First-principles data

Formula; Space group; Theory; ΔH_mix relative to In5AlN6 (P-4m2) and In5GaN6 (P-4m2) [meV per atom]
In10AlGaN12; I-42m; SCAN; -0.130